## Fe3RuC4 in R3, rhombohedral
DFT-LDA results
enthalpy of formation: 0.45 eV atom⁻¹

## NbTi2ZrSi8 in Pmm2, orthorhombic
r2SCAN meta-GGA results
enthalpy of formation: -0.53 eV atom⁻¹

## Zr2HfSe6 in Immm, orthorhombic
MACE-MPA-0 (machine-learned potential) results
remark: doubtful: it relaxed to a cell whose proportions differ from the given one's by over 8%
enthalpy of formation: -1.04 eV atom⁻¹

## Al10ReTa in P312, trigonal
DFT-LDA results
enthalpy of formation: -0.23 eV atom⁻¹

## TiWS2Se2 in P-6m2, hexagonal
MACE-MPA-0 (machine-learned potential) results
remark: doubtful: it includes the strain energy of another functional's geometry
enthalpy of formation: -0.82 eV atom⁻¹

## Sr2OF2 in Cmmm, orthorhombic
SevenNet-l3i5 (machine-learned potential) results
enthalpy of formation: -3.21 eV atom⁻¹

## ε-TaN in P-62m, hexagonal
SevenNet-0 (machine-learned potential) results
enthalpy of formation: -0.99 eV atom⁻¹
measured: TaN (phase not stated): formation enthalpy = -58.2 kcal/mol, or -1.26 eV/atom (298 K)

## ordered Sn0.25Si0.75O2 in P3m1, trigonal
DFT (PBEsol) results
enthalpy of formation: -2.38 eV atom⁻¹